First-principles data

HSE06 run on Ta2NbV3Mn6 intermetallic (Cmmm), +3% biaxial strain in the (010) plane finished: theoretical E_gap = 0.00 eV
optB88-vdW run on PbCdTe2 (Pmc21) finished: theoretical E_gap = 0.80 eV
HSE06 run on AlAu intermetallic (P-6m2), 3 + 3 superlattice finished: theoretical E_gap = 0.00 eV; vs measured: AlAu (phase not stated): band gap 0 eV (metallic, no gap)
LDA+U run on lead niobium oxide PbNb2O6 (C2/m) finished: theoretical E_gap = 1.97 eV
HSE06 run on ZrAuAl intermetallic (P63/mmc), +3% uniaxial strain along [11-20] finished: theoretical E_gap = 0.00 eV
HISS run on SrCaSnO4 (Pmc21) finished: theoretical E_gap = 5.30 eV
DD-PBE0 run on CaTl2I4 (C2/m) finished: theoretical E_gap = 3.61 eV
HSE06+D3(BJ) run on InGa2Te2Se (Cm), -1.5% biaxial strain in the (001) plane finished: theoretical E_gap = 1.65 eV